- Ac2AlKO5 in I4/mcm: r²SCAN shifted to the HSE06 gap n(0) 1.87, high-frequency relative permittivity 3.50, refractive index n (λ = 589 nm) 1.90, birefringence in the long-wavelength limit 0.052, birefringence at 589 nm 0.057, Abbe number 46
- Br6NpSr in R-3: r²SCAN+rVV10 shifted to the HSE06 gap n(0) 1.88, high-frequency relative permittivity 3.52, refractive index n (λ = 589 nm) 1.93, birefringence in the long-wavelength limit 0.003, birefringence at 589 nm 0.001, Abbe number 19
- Cs2PSbSr2 in P4mm: r²SCAN+rVV10 shifted to the HSE06 gap n(0) 2.42, high-frequency relative permittivity 5.85, refractive index n (λ = 589 nm) 2.91, birefringence in the long-wavelength limit 0.040, birefringence at 589 nm 0.023, direct absorption onset at α = 1 μm⁻¹ 2.12 eV
- CsH2I in Pmmn: r²SCAN+rVV10 shifted to the HSE06 gap n(0) 1.70, high-frequency relative permittivity 2.88, refractive index n (λ = 589 nm) 1.73, birefringence in the long-wavelength limit 0.048, birefringence at 589 nm 0.053, Abbe number 29
- K2LaTa5O15 in P4/mbm: r²SCAN shifted to the HSE06 gap n(0) 2.08, high-frequency relative permittivity 4.31, refractive index n (λ = 589 nm) 2.13, birefringence in the long-wavelength limit 0.022, birefringence at 589 nm 0.028, Abbe number 27
- La2S2Se in P-3m1: r²SCAN+rVV10 shifted to the HSE06 gap n(0) 2.52, high-frequency relative permittivity 6.35, refractive index n (λ = 589 nm) 2.69, birefringence in the long-wavelength limit 0.047, birefringence at 589 nm 0.051, Abbe number 11
- Zn3BeO4 in Pmn21: r²SCAN shifted to the HSE06 gap n(0) 1.86, high-frequency relative permittivity 3.48, refractive index n (λ = 589 nm) 1.91, birefringence in the long-wavelength limit 0.014, birefringence at 589 nm 0.014, Abbe number 27
- CaLaCuGaO5 in Cm: r²SCAN shifted to the HSE06 gap n(0) 2.02, high-frequency relative permittivity 4.06, refractive index n (λ = 589 nm) 2.09, birefringence in the long-wavelength limit 0.212, birefringence at 589 nm 0.284, Abbe number 16
- B2F8Mn in Pnma: r²SCAN+U shifted to the HSE06 gap n(0) 1.38, high-frequency relative permittivity 1.91, refractive index n (λ = 589 nm) 1.38, birefringence in the long-wavelength limit 0.002, birefringence at 589 nm 0.003, Abbe number 130
- AuBr2Rb in R-3m: r²SCAN+rVV10 shifted to the HSE06 gap n(0) 1.61, high-frequency relative permittivity 2.59, refractive index n (λ = 589 nm) 1.64, birefringence in the long-wavelength limit 0.209, birefringence at 589 nm 0.228, Abbe number 31
- Mn2Na6O15V4 in P2/c: r²SCAN+U shifted to the HSE06 gap n(0) 1.95, high-frequency relative permittivity 3.81, refractive index n (λ = 589 nm) 2.02, birefringence in the long-wavelength limit 0.076, birefringence at 589 nm 0.094, Abbe number 17
- Ga2SnTe in I-42d: r²SCAN+rVV10 shifted to the HSE06 gap n(0) 3.82, high-frequency relative permittivity 14.6, refractive index n (λ = 589 nm) 4.39, birefringence in the long-wavelength limit 0.071, birefringence at 589 nm 0.252, direct absorption onset at α = 1 μm⁻¹ 0.81 eV
- H2K4Se4 in C2/m: r²SCAN+rVV10 shifted to the HSE06 gap n(0) 1.86, high-frequency relative permittivity 3.47, refractive index n (λ = 589 nm) 1.93, birefringence in the long-wavelength limit 0.170, birefringence at 589 nm 0.183, direct absorption onset at α = 1 μm⁻¹ 2.62 eV
- Br12GeMg5 in C2/m: r²SCAN+rVV10 shifted to the HSE06 gap n(0) 1.95, high-frequency relative permittivity 3.79, refractive index n (λ = 589 nm) 2.00, birefringence in the long-wavelength limit 0.046, birefringence at 589 nm 0.052, Abbe number 24
- Br8Co2CsK in P-1: r²SCAN+U+rVV10 shifted to the HSE06 gap n(0) 1.96, high-frequency relative permittivity 3.84, refractive index n (λ = 589 nm) 2.39, birefringence in the long-wavelength limit 0.029, birefringence at 589 nm 0.165, direct absorption onset at α = 1 μm⁻¹ 2.18 eV
- Cs3Nd2TbTe6 in C2/m: r²SCAN+rVV10 shifted to the HSE06 gap n(0) 2.48, high-frequency relative permittivity 6.14, refractive index n (λ = 589 nm) 2.80, birefringence in the long-wavelength limit 0.128, birefringence at 589 nm 0.250, direct absorption onset at α = 1 μm⁻¹ 2.64 eV